DFT results

GGA-PBE gives ZrRu2 (P63/mmc) a near-Fermi-level density of states (DOS, window half-width ≈ 0.4 eV) of 1.009 states/eV per atom.

PBE+D2 predicts that B2 TiZn (110) (13.2 Å thick) (remark: doubtful: it includes the strain energy of another functional's geometry) has a surface energy γ of 2.30 J/m2.

HSE predicts that a (11-20) film of CdHgTe2 (about 9 Å thick ({110} on the underlying cubic axes)) has an EA of 3.88 eV.

GGA-PBE predicts that monoclinic Si2GeO6 (C2, No. 5) has a computed widest band gap in the vicinity of the Fermi level of 4.587 eV and a computed E_gap (HOMO-LUMO) of 4.587 eV.